Calculated properties

[r2SCAN+rVV10] rearranged configuration of clean monoclinic ZrO₂(001) after HBr adsorption at 8.4 molecules/nm², 1.07 nm² supercell (remark: a rebuilt layer, which a real surface needn't reach; from a provisional projection): average H–O ICOHP of added H bonded to 1 O = -8.93 eV, avg. H-O bond order from ICOBI, added H on 1 O = 0.72
[optB88-vdW//rev-vdW-DF2] the reaction Si2Cl6* → 2 SiCl3* on Ni-terminated δ-Ni2Si(100) (axes b < a < c) precovered with 13.4 Si per nm², 1.05 nm² cell (remark: not checked against measurements; the surface itself rearranges): ΔE of reaction with adsorbates at infinite separation = -1.58 eV
[harmonic transition-state theory on r2SCAN+rVV10//rev-vdW-DF2] step Ir(CH₂CHCHCH₂)* + O* ⟶ CH₂CHCH(CH₂)O* + Ir* on the Ir(100) slab (remark: the same calculation in rev-vdW-DF2 missed its lab check on barriers; the saddle is only one stage's, and another may be higher; DFT didn't follow the whole path): base-10 logarithm of the per-site forward rate constant in s⁻¹ at 200 °C and unit coverages = -6.9, base-10 logarithm of the per-site forward rate constant in s⁻¹ at 300 °C and unit coverages = -3.6, base-10 logarithm of the per-site forward rate constant in s⁻¹ at 400 °C and unit coverages = -1.2, log10 of the reverse reaction rate per site in s⁻¹ at unit coverages and 300 °C = 2.6
[r2SCAN with half a core hole] amorphous multicomponent oxide with In, Ga and Zn cations in a mole ratio of 1:1:4, O atom (neighbours Zn at 1.95 Å (which has 4 O), Zn at 1.98 Å (4 O), Zn at 1.98 Å (4 O), Zn at 1.99 Å (4 O)), defect-free quenched model 2 in its rearranged, lower-energy state, convolved with a 1 eV broadening function, energy axis calibrated on the observed ZnO peak (remark: not checked against measurements; a learned potential made the glass): maximum cross-section σ_max of the 1st of 3 O K-edge absorption peaks = 1.15 Mb, peak absorption cross section at the oxygen K edge (2nd peak out of 3) = 1.15 Mb, maximum cross-section of the 3rd of 3 peaks in the O K-edge absorption spectrum = 0.57 Mb
[r2SCAN on r2SCAN+rVV10 geometries] In₂O₃ in non-crystalline form, reaction In-O + NH3 → In-NH2 + H-O of one molecule with one In-O bond, for one 2.1 Å bond chosen for a low-energy transition state, attacked In bonded to 5 O, leaving O bonded to 4 In at 109°, 122° and 123° to that bond (remark: not checked against measurements; a learned potential made the glass; other bonds change too; the search is unsure in glasses with a metal; includes a lasting rearrangement of the glass): E(pre-reaction complex) − E(empty glass) − E(free molecule) = 0.91 eV
[rev-vdW-DF2] Ru(cymene)(chd) adsorbed on Ru(10-15) precovered with 11.8 H per nm², 1.69 nm² cell, chd: 1,3-cyclohexadiene, cymene: p-cymene (remark: this method missed its lab check on clean surfaces; an adsorbate's ring lies on the surface, and has nearly left its metal; an adsorbed state may be short-lived; it may split as it lands): adsorbate binding energy (negative = attractive) = -3.52 eV, ΔE_ads relative to the clean surface (positive = weaker adsorption) = 2.15 eV
[LAK on r2SCAN geometries] amorphous In-Ga oxide (In:Ga = 1:5), Ga atom (bonded to 4 O; 3.75 Å from the defect) at an O vacancy with one H 3.2 Å away (charge -1; as H on metal; the missing O was bonded to 3 Ga; the metals nearest to the vacant site are Ga at 1.6 Å, In at 1.8 Å, Ga at 2.1 Å, Ga at 3.1 Å and Ga at 3.4 Å) (remark: such values missed their lab check; a learned potential made the glass; metals trap two of the electrons, and in HSE06 such forms are almost never as stable as charge +1; the sign means little, as η is near 1): ⁷¹Ga QCC (C_Q) = 17.6 MHz
[HSE06-D3(BJ)//r2SCAN+rVV10] otherwise unpassivated InN(101̄0) surface, reaction GeH4(g) + NH2* → NH(GeH3)* + H2(g) (exchange with a surface group; the two bonds swap partners) at a surface In atom, H on an adjacent N, 1.61 nm² surface cell (remark: not checked against measurements; the surface rearranged as it relaxed): energy of adsorption before reaction, with negative values for bound states = -0.54 eV, reaction energy with both reactants and products at infinite separation = 0.02 eV, energy change from separated reactants to products still adsorbed on the surface = -0.16 eV, desorption energy of the gaseous product = 0.18 eV
[rev-vdW-DF2//r2SCAN+rVV10] solid CuCl (space group F-43m), etch reaction CuCl(s) + HNMe2(g) → Cu(NMe2)(g) + HCl(g) (remark: only r2SCAN+rVV10 has a lab check's verdict): energy of the overall reaction per atom removed = 3.48 eV
[r2SCAN meta-GGA] hexagonal AlCV₂ (space group P6₃/mmc), Nb incorporated on the Al sublattice (Nb_Al) (remark: not checked against measurements): dissolution energy of Nb with elemental bulk Nb and Al as reference states = 0.90 eV
[LC-ωPBE-D3(BJ)/SMD//B3LYP-D4] H₂O₂ oxidation of the Si-Si bond in SiH₃-SiH₃, a cluster model of silicon, in water, 1 mol/L etchant, direct one-step oxidation, no extra explicit H2O (remark: this method missed its lab check): ΔG(separated reactants → reactant complex) at 25 °C = 22.9 kJ mol⁻¹, transition-state Gibbs free energy relative to separated reactants, formation of 2 Si-O bonds with Si-Si and O-O cleavage at 25 °C = 175.0 kJ mol⁻¹, relative free energy of the product complex (PC) at 25 °C, with the sum of the isolated reactants set to zero = -477.5 kJ mol⁻¹
[DFT (PBEsol)] Sb diffusion along the Rh(111)/Al-terminated α-Al₂O₃(0001) coincidence interface, 3:1 coincidence cell, rotation angle 30°, Al₂O₃ strained by -2.2% and -2.2% (remark: the same calculation in r2SCAN missed its lab check; an idealized interface; the cell's two interfaces act on each other across the thin layer): diffusion activation energy along [1̄01], including any defect formation = 2.60 eV, diffusion activation energy along [12̄1], including any defect formation = 2.60 eV, minimum activation energy over directions, referenced to bulk diffusion = -1.10 eV, activation enthalpy of s·δ·Dgb relative to volume diffusion, lowest-energy direction = -2.05 eV
[r2SCAN meta-GGA] V_O–H complex near the a-ZrO₂/a-Al₂O₃ interface, 0.1 Å deep in a-Al₂O₃, measured from interface 1 (remark: one site in one model; includes a wider rearrangement of the stack; not checked against measurements): H binding energy at fixed charge state q = -1 (free-atom reference, positive = bound) = 2.72 eV, energy released on binding a free H atom, with the Fermi level at the conduction-band minimum of amorphous ZrO₂ = 2.71 eV
[HSE06 hybrid DFT] V_N–F pair near the SiO₂/GaN heterointerface on the polar faces, 5.9 Å from the SiO₂/N-face GaN(0001̄) interface (interface 2), on the GaN side (remark: one site in one model): integrated spin density in charge state 0 = 0.00 μB, shortest interatomic distance from the F atom to a bonded neighbour, Ga, charge state 0 = 1.896 Å, net atomic charge on the F atom from IAO population analysis, charge state 0 = -0.45 e
[DFT (PBEsol)] Si(100)-(2×1), with one NH2 and one H on each dimer, and every NH2 on the same side of the row, band of the Hf-Cl stretch of Cl bonded to Hf (the lower in wavenumber of 2 such; one mode per cell) at the reacting site after the step N-H* + HfCl4 → N-HfCl3* + HCl, 1.2 nm² cell (remark: the product may have lower forms; less sure, as it couples to atoms that were held): harmonic frequency = 301 1/cm
[r2SCAN meta-GGA] amorphous InZnO_x (In/Zn = 1/5), O atom (bonded to 4 Zn; 3.00 Å from the defect) at an O vacancy holding two H (charge +2; as one H on metal and a hydroxyl; the missing O was bonded to 4 Zn; nearest metals Zn at 1.9 Å, Zn at 2.0 Å, Zn at 2.2 Å, Zn at 2.4 Å and Zn at 2.7 Å) (remark: not checked against measurements; a learned potential made the glass; without the cell's charged background, about 0.2 eV higher per unit of positive charge; with the core hole its sign may differ): initial-state contribution to the O 1s binding energy shift from the average over O atoms in the defect-free film = 0.22 eV, O 1s BE shift (initial state only, same atom, defective minus pristine) = 0.23 eV
[r2SCAN molecular dynamics] clean Al(111) surface after addition of 3.6 O/nm², recoil ejection of AlO from the surface, recoil of 12.33 eV along the outward normal given to the entire AlO group with the ligands it shares with neighbours, 6 Al–Al, 1 Al–O and 2 O–Al surface bonds, Al 0.61 Å beneath the top atom, cell area 0.83 nm², 0 K, one trajectory: E_kin,⊥(AlO) at t = 7.28 fs = 11.41 eV, E_kin,⊥(AlO) at t = 14.6 fs = 9.88 eV, E_kin,⊥(AlO) at t = 22.01 fs = 8.27 eV, E_kin,⊥(AlO) at t = 31.16 fs = 6.55 eV, E_kin,⊥(AlO) at t = 40.97 fs = 5.23 eV, E_kin,⊥(AlO) at t = 51.33 fs = 4.22 eV
[RPBE//rev-vdW-DF2] CH3OH adsorbed on Rh(111) precovered with 1.9 (Cp) per nm², 1.57 nm² cell (remark: the same calculation in rev-vdW-DF2 missed its lab check on clean surfaces; the clean surface's cell may differ in width; it binds differently on the clean surface): ΔE_ads relative to the clean surface (positive = weaker adsorption) = 0.03 eV
[RPBE on r2SCAN geometries] hexagonal CW (space group P6̄m2), Fe diffusion by exchange with a vacancy, on the C sublattice, in a pair with one C vacancy (remark: not checked against measurements): solute–vacancy binding energy (positive = attractive) = 1.55 eV
[PBEsol ΔSCF on r2SCAN+rVV10 geometries] Ge(100)(2×1) with 0.5 ML OH and 0.5 ML H paired on each dimer, with OH confined to one side of the row, Ru atom (in HO4Ru; bonded to 4 O) of reacted RuO4 (turned into HO4Ru (with H from the slab, on Ge)), at a coverage of 0.78/nm² (remark: not checked against measurements; other products may be lower; less sure, as electrons probably drifted into a level that the hole pulls down; less sure for a transition metal in a compound): ΔEB(Ru 3d5/2) relative to Ru bound to 4 O in RuO₄(g) = -8.03 eV
[r2SCAN+rVV10] fluorinated α-Al₂O₃(0001) with 15.3 F/nm², ligand transfer F* + AlCl(CH3)2 → CH3* + AlFCl(CH3), which hands CH3 to a top Al atom (originally bonded to 3 O and 3 F; already with 1 CH3 in place of as many F), 1.37 nm² supercell (remark: not checked against measurements): energy of adsorption before the reaction step (negative if bound) = -0.46 eV, ΔE (separated reactants → separated products, most stable surface structure found) = 1.28 eV
[HSE06 ΔSCF on r2SCAN+rVV10 geometries] clean β-Si₃N₄(101̄0) surface, surface N atom (bonded to 3 Si; 2.0 Å below the adsorbate-free surface's top heavy atom; N-Si 1.75 to 1.77 Å; one of 2 alike) beside intact adsorbed SiMe3(NMe2), at a coverage of 0.76/nm² (remark: its lab check passed, but had no case like this; a bond of the surface opens): EB(N 1s) (adsorbate-free surface E_vac = 0, calibrated to one experimental line) = 403.30 eV, XPS chemical shift of N 1s from the substrate component = -0.29 eV
[rev-vdW-DF2 on r2SCAN+rVV10 geometries] one Sc atom on suspended single-layer 1H-WSe₂ with two adjacent Se2 double vacancies, each an empty column (remark: not checked against measurements; leaving the opening costs more): out-of-plane migration barrier through the layer from the landing site = 1.13 eV, activation energy for penetration of the sheet from its lowest-energy site = 1.23 eV
[harmonic transition-state theory on r2SCAN+rVV10//rev-vdW-DF2] decomposition of MoOBr* into MoBr* and O* over the Mo/Si-terminated (110) facet of MoSi₂ in its tetragonal phase (remark: the same calculation in rev-vdW-DF2 missed its lab check on barriers; the saddle has no imaginary mode on a rigid slab): decadic logarithm of the forward rate coefficient in s⁻¹ at 200 °C = -2.0, decadic logarithm of the forward rate coefficient in s⁻¹ at 300 °C = 0.6, decadic logarithm of the forward rate coefficient in s⁻¹ at 400 °C = 2.4, log10 of the reverse reaction rate per site in s⁻¹ at unit coverages and 300 °C = 7.6
[PBEsol on rescaled r2SCAN geometries] Ni2Al3 (space group P-3m1), interstitial P, P takes a site of Al and pushes that atom out, under 1 bar of P2, if no compound forms (remark: not checked against measurements): common logarithm of the equilibrium P-to-host atom ratio in solid solution at 800 °C = -2.4
[HSE06 hybrid DFT] monoclinic HfO₂ (space group P2₁/c), Cu–S defect pair (Cuᵢ–S_O), charge +2, spin 1/2, on the O site with 3 Hf at a mean 2.08 Å, about C1 symmetry, nucleus: Cu with 3 O at 1.91 to 1.95 Å, 1 S at 2.25 Å and 2 Hf at 2.60 to 2.61 Å, part of the defect and with the most spin: spin density integrated over the atom's Voronoi cell = 0.565 electrons, local s-channel spin population (PAW-sphere projection) = -0.002 electrons, p-orbital spin population in the atom's PAW sphere = -0.007 electrons, atomic d spin population ρd (PAW sphere) = 0.592 electrons
[PW6B95-D3(BJ)//ωB97X-D3(BJ)] reactant complex of the gas-phase ligand exchange RhCl3 + Si(CH3)3(N(CH3)2) → Rh(N(CH3)2)Cl2 + SiCl(CH3)3, multiplicity = 1 (remark: not checked against measurements; a ground state's spin is unsure): relative enthalpy ΔH at 298 K (isolated reactants taken as zero) = -176.5 kJ mol⁻¹
[ωB97M-V/SMD//B3LYP-D4] the aqueous cleavage of the Hf-O bond of Hf(OH)3-OY(OH)2(H2O) (a cluster model of doped or mixed HfO2) by HF2⁻, 3 further explicit waters, etchant at 1 mol/L, a path on which the metal first binds the new group (remark: this method missed its lab check; the change with temperature is unreliable; the metal has fewer neighbors than in many solids, so may react far more easily than its film; the metal may hold too few waters; ωB97M-V's barriers on metals are below measured ones; forms with a further bridge, which can be much lower, were left out): ΔG‡ at 80 °C (maximum rise in G from the reactants or any prior minimum) = 70.9 kJ mol⁻¹, decadic logarithm of the Eyring–Polanyi rate per bond in s⁻¹ at 80 °C with etchant at 1 mol dm⁻³ = 2.4
[HSE06 ΔSCF on r2SCAN+rVV10 geometries] α-cristobalite SiO₂(101) with OSiMe3 and OH coverages of 2.4 and 2.4 nm⁻², C atom (in a molecule with no bond to the surface; bonded to 4 C; one of 2 alike) of intact adsorbed 2,2,6,6-tetramethyl-3,5-heptanedione (enol), at a coverage of 0.61/nm² (remark: not checked against measurements; one of several forms of this termination): core-level C 1s binding-energy shift (relative to C bonded to 4 C in gaseous Hthd, a mean over 2 such atoms) = -0.35 eV
[TASK on r2SCAN geometries] InAs (F-43m) with Sn on 6.25% of the As sites (1.1×10²¹ cm⁻³), periodic array of neutral dopants, at the undoped r2SCAN+rVV10 lattice, no spin-orbit coupling (remark: not checked against measurements): Fermi level penetration into the valence band (rigid bands of the pure host, same hole density) = 0.292 eV, DOS at the Fermi level in the rigid-band approximation (undoped host, same hole density) = 6.1e+21 per eV per cm³
[r2SCAN meta-GGA] Cl substituting for Al at the coincidence interface of Al3Sc(111) with N-terminated wurtzite AlN(000-1), one solute atom per 1.16 nm², matched at 4:13 surface cells, rotated by 13.9°, AlN strained by 3.2% and 3.2% (remark: not checked against measurements; an idealized interface, with no sites tried inside the AlN; the conductor would break within itself first; the fracture surfaces are metastable; includes a transfer of charge that parted faces wouldn't have): surface segregation energy from a substitutional site in bulk Al₃Sc to the AlN fracture surface (negative if favorable) = -2.58 eV
[r2SCAN meta-GGA] InAlP₂ (P-4m2) with a substitutional Si concentration of 3.4×10²⁰/cm³ (3.12% of Al lattice sites), ordered alloy, neutral dopants in a periodic supercell, undoped r2SCAN lattice parameters, without SOC (remark: not checked against measurements): number of conduction-band electrons per donor = 1